We ran r2SCAN+rVV10 on non-crystalline Ge₁₈Si₈.₇Ti₆.₇O₆₆.₇ (remark: a learned potential made the glass; this method failed its lab check; its conductivities tend to be low) and found that its 600 K thermal conductivity by the Allen-Feldman (AF) method is 0.783 W/m-K.

When amorphous Ge35Te50Se15 is calculated with r2SCAN+rVV10 (remark: a learned potential made the glass; this method failed its lab check; its conductivities tend to be low), the 100 K thermal conductivity by the Allen-Feldman (AF) method is 0.133 W/m-K, the 150 K thermal conductivity by the Allen-Feldman (AF) method is 0.138 W/m-K, the 200 K thermal conductivity by the Allen-Feldman (AF) method is 0.141 W/m-K, the 250 K thermal conductivity by the Allen-Feldman (AF) method is 0.142 W/m-K, the 400 K thermal conductivity by the Allen-Feldman (AF) method is 0.143 W/m-K and the 500 K thermal conductivity by the Allen-Feldman (AF) method is 0.143 W/m-K.

When non-crystalline Hf₂₄.₉Al₁₀.₂O₆₅ is calculated with r2SCAN+rVV10 (remark: a learned potential made the glass; this method failed its lab check; its conductivities tend to be low), the 100 K thermal conductivity by the Allen-Feldman (AF) method is 0.389 W/m-K, the 150 K thermal conductivity by the Allen-Feldman (AF) method is 0.554 W/m-K, the 200 K thermal conductivity by the Allen-Feldman (AF) method is 0.685 W/m-K, the 250 K thermal conductivity by the Allen-Feldman (AF) method is 0.783 W/m-K, the 400 K thermal conductivity by the Allen-Feldman (AF) method is 0.949 W/m-K and the 500 K thermal conductivity by the Allen-Feldman (AF) method is 1.00 W/m-K.

We ran r2SCAN+rVV10 on non-crystalline germanium-antimony-tellurium-selenium (39 at.% Ge, 19 at.% Sb, 22 at.% Te and 20 at.% Se) (remark: a learned potential made the glass; this method failed its lab check; its conductivities tend to be low) and found that its 100 K thermal conductivity by the Allen-Feldman (AF) method is 0.157 W/m-K, its 150 K thermal conductivity by the Allen-Feldman (AF) method is 0.165 W/m-K, its 200 K thermal conductivity by the Allen-Feldman (AF) method is 0.168 W/m-K, its 250 K thermal conductivity by the Allen-Feldman (AF) method is 0.169 W/m-K, its 400 K thermal conductivity by the Allen-Feldman (AF) method is 0.171 W/m-K and its 500 K thermal conductivity by the Allen-Feldman (AF) method is 0.171 W/m-K.

When non-crystalline germanium-tellurium-sulfur (50 at.% Ge, 23 at.% Te and 27 at.% S) is calculated with r2SCAN+rVV10 (remark: a learned potential made the glass; this method failed its lab check; its conductivities tend to be low), the 100 K thermal conductivity by the Allen-Feldman (AF) method is 0.172 W/m-K, the 150 K thermal conductivity by the Allen-Feldman (AF) method is 0.184 W/m-K, the 200 K thermal conductivity by the Allen-Feldman (AF) method is 0.189 W/m-K, the 250 K thermal conductivity by the Allen-Feldman (AF) method is 0.192 W/m-K, the 400 K thermal conductivity by the Allen-Feldman (AF) method is 0.195 W/m-K and the 500 K thermal conductivity by the Allen-Feldman (AF) method is 0.196 W/m-K.

When non-crystalline Si₂₁.₈Zn₁₀.₂La₅.₆O₆₂.₃ is calculated with r2SCAN+rVV10 (remark: a learned potential made the glass; this method failed its lab check; its conductivities tend to be low), the 100 K thermal conductivity by the Allen-Feldman (AF) method is 0.363 W/m-K, the 150 K thermal conductivity by the Allen-Feldman (AF) method is 0.471 W/m-K, the 200 K thermal conductivity by the Allen-Feldman (AF) method is 0.544 W/m-K, the 250 K thermal conductivity by the Allen-Feldman (AF) method is 0.597 W/m-K, the 400 K thermal conductivity by the Allen-Feldman (AF) method is 0.693 W/m-K and the 500 K thermal conductivity by the Allen-Feldman (AF) method is 0.729 W/m-K.

We ran r2SCAN+rVV10 on non-crystalline germanium-arsenic-antimony-selenium (31 at.% Ge, 11 at.% As, 16 at.% Sb and 42 at.% Se) (remark: a learned potential made the glass; this method failed its lab check; its conductivities tend to be low) and found that its 600 K thermal conductivity by the Allen-Feldman (AF) method is 0.173 W/m-K.

When non-crystalline arsenic-selenium-sulfur (33 at.% As, 53 at.% Se and 14 at.% S) is calculated with r2SCAN+rVV10 (remark: a learned potential made the glass; this method failed its lab check; its conductivities tend to be low), the 100 K thermal conductivity by the Allen-Feldman (AF) method is 0.136 W/m-K, the 150 K thermal conductivity by the Allen-Feldman (AF) method is 0.144 W/m-K, the 200 K thermal conductivity by the Allen-Feldman (AF) method is 0.147 W/m-K, the 250 K thermal conductivity by the Allen-Feldman (AF) method is 0.149 W/m-K, the 400 K thermal conductivity by the Allen-Feldman (AF) method is 0.151 W/m-K and the 500 K thermal conductivity by the Allen-Feldman (AF) method is 0.152 W/m-K.

When non-crystalline germanium-antimony-tellurium-selenium (22 at.% Ge, 20 at.% Sb, 33 at.% Te and 25 at.% Se) is calculated with r2SCAN+rVV10 (remark: a learned potential made the glass; this method failed its lab check; its conductivities tend to be low), the 600 K thermal conductivity by the Allen-Feldman (AF) method is 0.156 W/m-K.

We ran r2SCAN+rVV10 on non-crystalline Hf₁₇.₃Nb₇.₇Zr₇.₁O₆₇.₉ (remark: a learned potential made the glass; this method failed its lab check; its conductivities tend to be low) and found that its 600 K thermal conductivity by the Allen-Feldman (AF) method is 1.04 W/m-K.

We ran r2SCAN+rVV10 on non-crystalline silicon-arsenic-selenium (36 at.% Si, 28 at.% As and 36 at.% Se) (remark: a learned potential made the glass; this method failed its lab check; its conductivities tend to be low) and found that its 600 K thermal conductivity by the Allen-Feldman (AF) method is 0.191 W/m-K.

We ran r2SCAN+rVV10 on non-crystalline Sn₁₈.₅In₁₃.₅Si₃.₆O₆₄.₄ (remark: a learned potential made the glass; this method failed its lab check; its conductivities tend to be low) and found that its 600 K thermal conductivity by the Allen-Feldman (AF) method is 0.836 W/m-K.

When non-crystalline germanium-antimony-tellurium-sulfur (5 at.% Ge, 18 at.% Sb, 19 at.% Te and 58 at.% S) is calculated with r2SCAN+rVV10 (remark: a learned potential made the glass; this method failed its lab check; its conductivities tend to be low), the 100 K thermal conductivity by the Allen-Feldman (AF) method is 0.142 W/m-K, the 150 K thermal conductivity by the Allen-Feldman (AF) method is 0.153 W/m-K, the 200 K thermal conductivity by the Allen-Feldman (AF) method is 0.158 W/m-K, the 250 K thermal conductivity by the Allen-Feldman (AF) method is 0.160 W/m-K, the 400 K thermal conductivity by the Allen-Feldman (AF) method is 0.164 W/m-K and the 500 K thermal conductivity by the Allen-Feldman (AF) method is 0.164 W/m-K.

We ran r2SCAN+rVV10 on amorphous Zn29Sn28Zr22Al21 oxide (remark: a learned potential made the glass; this method failed its lab check; its conductivities tend to be low) and found that its 600 K thermal conductivity by the Allen-Feldman (AF) method is 1.01 W/m-K.

When amorphous Si29Se71 is calculated with r2SCAN+rVV10 (remark: a learned potential made the glass; this method failed its lab check; its conductivities tend to be low), the 100 K thermal conductivity by the Allen-Feldman (AF) method is 0.123 W/m-K, the 150 K thermal conductivity by the Allen-Feldman (AF) method is 0.137 W/m-K, the 200 K thermal conductivity by the Allen-Feldman (AF) method is 0.146 W/m-K, the 250 K thermal conductivity by the Allen-Feldman (AF) method is 0.152 W/m-K, the 400 K thermal conductivity by the Allen-Feldman (AF) method is 0.160 W/m-K and the 500 K thermal conductivity by the Allen-Feldman (AF) method is 0.162 W/m-K.

We ran r2SCAN+rVV10 on non-crystalline Si₃₂.₁Y₅.₆Mg₂.₄O₃₀N₃₀ (remark: a learned potential made the glass; this method failed its lab check; its conductivities tend to be low) and found that its 100 K thermal conductivity by the Allen-Feldman (AF) method is 0.420 W/m-K, its 150 K thermal conductivity by the Allen-Feldman (AF) method is 0.633 W/m-K, its 200 K thermal conductivity by the Allen-Feldman (AF) method is 0.791 W/m-K, its 250 K thermal conductivity by the Allen-Feldman (AF) method is 0.909 W/m-K, its 400 K thermal conductivity by the Allen-Feldman (AF) method is 1.12 W/m-K and its 500 K thermal conductivity by the Allen-Feldman (AF) method is 1.19 W/m-K.